Computed values

Calculations on Al$_{2}$GaO$_{7}$P (space group Cm) with PBEsol (remark: doubtful) yield a hole conductivity effective mass (directional harmonic mean) of 3.490 m_e. With PBEsol, we obtain for BeZnGe2N4 (space group I-4) a hole conductivity effective mass (directional harmonic mean) of 0.499 m_e, a VRH shear modulus G of 118.0 GPa, a Hill-averaged Young's modulus of 293.6 GPa, a C11 of 283.0 GPa and a C12 of 136.5 GPa. Calculations on AuGaSe$_{2}$ (space group P4$_{2}$/m) with PBEsol yield a hole conductivity effective mass (directional harmonic mean) of 0.618 m_e, a VRH shear modulus G of 5.55 GPa, a Hill-averaged Young's modulus of 13.95 GPa, a C11 of 12.89 GPa and a C12 of 2.06 GPa. Calculations on Ga$_{4}$S$_{3}$Se$_{2}$Te (space group Cm) with PBEsol yield a hole conductivity effective mass (directional harmonic mean) of 0.474 m_e, a VRH shear modulus G of 16.39 GPa, a Hill-averaged Young's modulus of 40.83 GPa, a highest Gamma-point phonon wavenumber of the calculated cell of 364.4 cm⁻¹, a polycrystalline Poisson's ratio ν (Hill average) of 0.245 and a longitudinal wave speed c$_{L}$ in a polycrystal of 3.424 km/s.